Calculated properties

1. Tl₂PuTa₃O₁₂ (R3̄m, #166): r2SCAN+U nearest neighbours (Ta–O) 1.96 Å, nearest neighbours (Pu–O) 1.99 Å, nearest neighbours (Tl–O) 3.01 Å
2. Na₂AgNiF₆ (P2₁/c, #14): r2SCAN+U nearest neighbours (Ni–F) 1.96 Å, nearest neighbours (Ag–F) 2.09 Å, nearest neighbours (Na–F) 2.23 Å
3. Tl₂PmTbSe₄ (P2/m, #10): r2SCAN+rVV10 nearest neighbours (Tb–Se) 2.88 Å, nearest neighbours (Pm–Se) 2.93 Å, nearest neighbours (Tl–Se) 3.27 Å
4. La2Ga3Ge4 (Cmce): r2SCAN nearest neighbours (Ga–Ge) 2.52 Å, nearest neighbours (La–Ge) 3.15 Å
5. FeCo₇Ni₄ (P1̄, #2): r2SCAN nearest neighbours (Co–Ni) 2.39 Å, nearest neighbours (Co–Co) 2.41 Å, nearest neighbours (Fe–Co) 2.41 Å, nearest neighbours (Fe–Ni) 2.41 Å
6. HfZr6Al (P4/mmm): r2SCAN nearest neighbours (Zr–Al) 3.08 Å, nearest neighbours (Zr–Zr) 3.12 Å, nearest neighbours (Hf–Zr) 3.16 Å
7. Sc₂MnSnC (P4/mmm, #123): r2SCAN nearest neighbours (Mn–C) 2.05 Å, nearest neighbours (Sc–C) 2.28 Å, nearest neighbours (Sc–Sn) 3.07 Å
8. Sc₂Rh₅ZnSi₂ (P4/mbm, #127): r2SCAN nearest neighbours (Rh–Si) 2.35 Å, nearest neighbours (Rh–Zn) 2.66 Å, nearest neighbours (Sc–Si) 2.66 Å